Computed values

With GGA-PBEsol, we obtain for Ir_4/ML-MoS2 (ML = monolayer) (adsorbed without reacting with the surface) (remark: the same calculation in r2SCAN+rVV10 missed its lab check) an energy of the heaped or upright form less the flat-lying form of -0.83 eV. With r²SCAN, we obtain for interstitial O in non-crystalline In-Zn oxide of metal ratio In:Zn = 1:3 (at a site where it rests at charge 0 as a peroxide ion, with O bonded to Zn at 1.94 Å, Zn at 2.08 Å, Zn at 2.15 Å, and O bonded to Zn at 1.99 Å, Zn at 2.14 Å, Zn at 2.29 Å, Fermi level at the conduction band minimum, against ½O2) (remark: a learned potential made the glass; not checked against measurements, and a related check on crystals missed; one site in one model) a formation energy in charge state 0 of 0.64 eV. With r²SCAN, we obtain for a Ga atom (bonded to 4 O; 3.91 Å from the defect) at an O vacancy holding one H (charge +1; as H on metal; the missing O was bonded to 2 In and 2 Zn; nearest metals In at 2.1 Å, In at 2.3 Å, Zn at 2.5 Å, Zn at 3.1 Å and In at 3.7 Å) in amorphous In-Ga-Zn-O (In:Ga:Zn = 2:1:2) (remark: such values missed their lab check; a learned potential made the glass) a ⁷¹Ga quadrupolar coupling constant C_Q of -25.1 MHz and an EFG asymmetry parameter η of 0.19. With transition-state theory on optB88-vdW//r2SCAN+rVV10 (no better than guessing on published processes), we obtain for the initial uptake of MoCl5 after the inhibitor pivalic acid (100 Pa; a full layer wherever it stays) on clean Mo(110) vs. a-Si3N4 bearing 4.3 NH2/nm² and 4.3 NH/nm² (at 10 Pa precursor) (remark: r2SCAN+rVV10 missed its lab check on sticking probabilities; first steps on ideal surfaces, not a film's selectivity; one patch of a glass that a learned potential made; the limits are for a further step that takes 1 s or no time; the slab has a lower form; this approach missed its lab check on selectivity; uptake on Si3N4 may be too low) a lower bound on log10 of the ratio of uptake rates, Mo(110) to Si3N4, at 250 °C of 53.0 and an upper limit of log10 of the uptake rate on Mo(110) over that on Si3N4 at 250 °C of 55.6. Calculations on surface-bound CH3O on the (211) facet of rhodium (cell cross-section 1.07 nm^2) with rev-vdW-DF2 (remark: the surface itself rearranges; at best metastable in rev-vdW-DF2) yield an eΦ at an adsorbate coverage of 13.1 per nm² of 4.11 eV and an average net Bader charge on each adsorbate at 13.1 nm^-2 of -0.42 e. Calculations on diffusion of interstitial P in wurtzite BeO (path: the lowest for long-range travel, charge -1) with HSE (remark: a rival form or path lies close; not checked against measurements) yield a lowest eigenvalue of the saddle-point elastic dipole tensor relative to the orientation-averaged ground state (positive for lattice expansion) of -10.8 eV, a second-largest eigenvalue of the migration dipole tensor P_sad − ⟨Pgs⟩, ground state averaged over its orientations, positive sign for dilation of 1.8 eV and a maximum eigenvalue of the elastic dipole difference P_saddle − ⟨Pgs⟩, with ⟨ ⟩ the average over orientations (positive = expansive) of 12.8 eV. With ωB97X-D3(BJ), we obtain for gaseous SnCl2(NH3)⁺ (doublet, cation of: amminedichlorotin) a zero-point vibrational energy of 1.125 eV, an ω_min (harmonic) of 30 cm^-1 and a highest normal-mode frequency (harmonic) of 3558 cm^-1. Calculations on Ti on Hf's site in HfSiO4 [I41/amd] (in its lowest form at each charge) with r²SCAN (remark: the supercell may bias an open shell's anisotropy; not checked against measurements) yield a lowest principal elastic dipole moment at charge -1 and EF = Ev (positive sign: defect expands the lattice) of -0.9 eV, a middle of the three eigenvalues of the elastic dipole P, charge state q = -1, Fermi level pinned at the VBM, P > 0 for expansion of -0.8 eV and a largest eigenvalue of the defect force-dipole tensor at charge -1, with the Fermi level at the valence band edge (positive when the defect expands the lattice) of -0.8 eV.